Simulation summary

DFT (LDA) predicts that Ca₄Co₄B₃C in I4mm has a theoretical band gap of 0.00 eV. HSE12s predicts that a neutral Sr interstitial in Sr2Au in Pnnm (24-atom cell) has a density of states within about 0.4 eV of the Fermi level of 0.658 states/eV per atom. vdW-DF-C09 predicts that the (1 1 0) In₃NP₂ surface in Cmc2₁ (film 3.8 angstroms in thickness) (remark: doubtful: it includes the strain energy of another functional's geometry) has a surface energy of 0.70 J/m². DFT-PBEsol gives V₄FeCo₃Pt₂Ni₆ in C2 an energy of formation of -0.16 eV per atom. DFT-HSE06 predicts that the (1 1 0) FeRh₅Ga₄ surface in P4/mmm (film 8.4 angstroms in thickness) has a density of states within about 0.2 eV of the Fermi level of 0.324 states/eV per atom, a spin polarisation near the Fermi level of -5.10 % and a largest spin moment on one atom of 3.714 μB. DFT-HSE06 predicts that the (110) surface of VRh2Ga in P4/mmm (7.9 Å film) (remark: doubtful: it includes the strain energy of another functional's geometry) has a surface energy of 2.06 J/m². DFT-PBEsol gives BaAgPdZn₂ in F222 a volume of 21.2 Å³ per atom. DFT-HSE06 predicts that a neutral N-on-As antisite defect (N_As) in Ga₃AlN₃As in Cm (32 atoms/cell) has a density of states within about 0.4 eV of the Fermi level of 0.030 states/eV per atom. DFT-PBEsol predicts that the (010) surface of Y6C2PS3 in C2/m (11.3 Å film) has a surface energy of 1.92 J/m². DFT-HSE06 predicts that a neutral As monovacancy (V_As) (site 1 of 4) in GaAl₆As₇ in I-4m2 (28 atoms/cell) has a theoretical widest gap near the Fermi level of 0.634 eV and a theoretical gap between filled and empty levels of 0.000 eV. BLYP predicts that Co₂PdNi in I-4m2 (remark: doubtful: it includes the strain energy of another functional's geometry) has an energy of formation of 0.11 eV per atom. SevenNet-l3i5 (machine-learned potential) predicts that Cu₂SnSiF₁₂ in P-1 has an energy of formation of -2.33 eV per atom. LAK predicts that Hf substituting for Nb (site 3 of 6) in Nb2AsP in Cm (16.7% Hf) has a density of states within about 0.4 eV of the Fermi level of 0.435 states/eV per atom. DFT-HSE06 gives the (1 1 0) Pd₂AgSb surface in Fm-3m (film 6.8 angstroms in thickness) a work function of 4.66 eV. MACE-MPA-0 (machine-learned potential) gives the (11-20) Ir₂CoPt surface in R3m (film 8.1 angstroms in thickness) a surface energy of 2.46 J/m². DFT-PBEsol gives a Pt-for-Ag substitution (Pt_Ag) (13-fold site) in BaMg₂Ag₄Zn in R-3m (substituted fraction x = 1/16) a substitution energy of -0.95 eV. DFT-PBEsol gives the (0 1 0) Sc₆GeS₅ surface in C2/m (film 16.5 angstroms in thickness) a surface energy of 1.16 J/m². DFT-PBEsol predicts that a Co-for-Pd substitution (Co_Pd) in RuPt₆Pd in P4/mmm (substituted fraction x = 1/4) (remark: doubtful) has a net spin moment of the cell of 2.735 μB. DFT-PBEsol predicts that the (1 0 0) TaAs₂ surface in I4/mmm (film 10.2 angstroms in thickness) has a work function of 4.40 eV. TASK gives a neutral Al monovacancy (V_Al) (site 2 of 4) in GaAl₇P₈ in P-42m (64 atoms/cell) a net spin moment of the cell of 2.99 μB and a largest spin moment on one atom of 0.320 μB. DFT-PBEsol gives Sr₂MgRhO₆ in R-3 (remark: not the ground state) a density of states within about 0.4 eV of the Fermi level of 0.502 states/eV per atom, a spin polarisation near the Fermi level of -2.93 % and a largest spin moment on one atom of 0.920 μB. DFT-PBEsol gives a sheet of Sb2STe2 (remark: doubtful) an ionization potential of 5.22 eV. DFT-r2SCAN predicts that a neutral Ni-on-Sn antisite defect (Ni_Sn) in Ni₇Sn in Fm-3m (32 atoms/cell) has a mean outward shift of the defect site's first shell of neighbours of -0.076 Å and a largest shift of a host atom of 0.076 Å. DFT-r2SCAN gives the (100) surface of MgZrSb in P4/nmm (10.8 Å film) a density of states within about 0.2 eV of the Fermi level of 0.443 states/eV per atom.